According to r2SCAN meta-GGA, TiNiP (space group Pnma) has a density of 6.19 g/cm³, an energy above competing phases of -111 meV/atom, a cohesive energy of 5.37 eV/atom and a states at Fermi level of 0.62 per eV per atom.